When TeSe (P1) is calculated with HSE, the calculated band gap is 1.02 eV. As measured, Se0.5Te0.5 (alloy, P3121) has an optical gap of 0.75 eV (approximate, nominal composition, optical absorption).
When CdPdTeO6 (P-31c) is calculated with HSE, the calculated band gap is 3.35 eV.
We ran r²SCAN on MnZnGe (F-43m) and found that its calculated band gap is 0.00 eV.
When CuMg2InS4 (I-42m) is calculated with r²SCAN, the calculated band gap is 1.53 eV.